Calculated properties

When the reaction Cd(NMe2)* + F* + Ga(NMe2)3(g) → Cd(NMe2)2* + GaF(NMe2)2(g) at a top Cd atom (originally bonded to 7 F) on CdF2(111) (surface unit cell of 1.50 nm²) is calculated with r²SCAN+rVV10 (remark: not checked against measurements; a state may be metastable), the energy of reaction for ligand uptake is 0.41 eV. When the reaction Ag* + Cl* + CH3OH(g) → Ag(OCH3)* + HCl(g) at a top Ag atom (originally bonded to 4 Cl) on AgCl(100) (surface unit cell of 1.81 nm²) is calculated with ωB97M-V//r²SCAN+rVV10 (remark: not checked against measurements; the whole slab distorted, so it may not be the real surface), the energy of reaction for ligand uptake is 1.60 eV. When the reaction Si* + F* + C2H6(g) → Si(C2H5)* + HF(g) at a top Si atom (originally bonded to 3 N and 1 F) on Si3N4(0001) (beta phase) with surface concentrations of 6.0 × 10¹⁴ F/cm² and 6.0 × 10¹⁴ NH/cm² (surface unit cell of 1.50 nm²) is calculated with RPBE//r²SCAN+rVV10 (remark: not checked against measurements), the energy of reaction for ligand uptake is 1.92 eV. When the reaction Al(PMe3)* + PMe3(g) → Al(PMe3)2* at a top Al atom (originally bonded to 6 F) on sixfold-coordinated site on the α-AlF3 (01-12) surface (surface unit cell of 1.92 nm²) is calculated with ωB97M-V//r²SCAN+rVV10 (remark: not checked against measurements; a state may be metastable), the energy of reaction for ligand uptake is 0.73 eV. When the reaction Zr* + F* + SiI4(g) → ZrI* + SiFI3(g) at the added Zr atom (originally bonded to 6 F) on β-ZrF4(100) with one added ZrF4 unit (1.54 nm² cell) is calculated with HSE06-D3(BJ)//r²SCAN+rVV10 (remark: not checked against measurements), the energy of reaction for ligand uptake is -0.25 eV. When the reaction Hf(acac)2* + F* + Sn(acac)2(g) → Hf(acac)3* + SnF(acac)(g) at a top Hf atom (originally bonded to 6 F) on HfF4(-111) (1.78 nm² cell) is calculated with HSE06-D3(BJ)//r²SCAN+rVV10 (remark: not checked against measurements; a state may be metastable), the energy of reaction for ligand uptake is 0.35 eV. We ran rev-vdW-DF2//r²SCAN+rVV10 on the reaction Ti* + F* + HI(g) → TiI* + HF(g) at a top Ti atom (originally bonded to 4 O and 2 F) on fluorinated anatase TiO2(101) at an F density of 10.3 per nm² (surface unit cell of 1.16 nm²) (remark: not checked against measurements) and found that its energy of reaction for ligand uptake is 0.17 eV. We ran HSE06-D3(BJ)//r²SCAN+rVV10 on the reaction Sn(Me2amd)2* + H(Me2amd)(g) → Sn(Me2amd)3* + H* (on O) (Me2amd = N,N'-dimethylacetamidinate) at a top Sn atom (originally bonded to 5 O) on SnO2 (rutile, P4₂/mnm, clean (110) surface) (surface unit cell of 1.29 nm²) (remark: not checked against measurements; a state may be metastable; sensitive to the slab's thickness) and found that its energy of reaction for ligand uptake is 0.12 eV. When the reaction Sc* + F* + SiBr4(g) → ScBr* + SiFBr3(g) at a top Sc atom (originally bonded to 6 F) on ScF3(100) surface at a six-coordinate site (surface unit cell of 1.62 nm²) is calculated with HSE06-D3(BJ)//r²SCAN+rVV10 (remark: not checked against measurements), the energy of reaction for ligand uptake is -0.48 eV. We ran rev-vdW-DF2//r²SCAN+rVV10 on the reaction Hf(HCOO)2* + F* + HCOOH(g) → Hf(HCOO)3* + HF(g) at a top Hf atom (originally bonded to 6 F; already out on the surface, 6.3 Å from its lattice site) on fluorinated (-111)-oriented slab of monoclinic HfO2 with 18.3 × 10¹⁴ fluorine atoms per cm² (surface: rebuilt, cell area: 1.31 nm²) (remark: not checked against measurements; includes a rearrangement of the surface; the surface has many rebuilt forms, and lower ones may exist; the surface is metastable, as it has a lower form) and found that its energy of reaction for ligand uptake is 0.10 eV.